CuO (#131), germanium atom occupying an oxygen lattice site, sublattice concentration 1/16 / PBEsol / N(E) within ~0.4 eV of EF 0.511 states/eV per atom
Hf2AlSi2 (Immm), (100) surface, 3.8 Å film / HISS (remark: doubtful: the cells may differ in a second way, such as a distortion that only some of them made, so their differences needn't come from the stated change) / N(E) within ~0.2 eV of EF 0.492 states/eV per atom
ZrPd₅Zn₄ (110) surface (#123), 8.5-Å-thick slab / HSE06 / calculated VBM–CBM gap 0.0 eV
CrAs₂ (010) surface (#36), 5.7-Å-thick slab / r²SCAN+SOC (remark: doubtful: the cells may be in different spin or electronic states, so their differences needn't come from the stated change) / surface energy 0.2 J m-2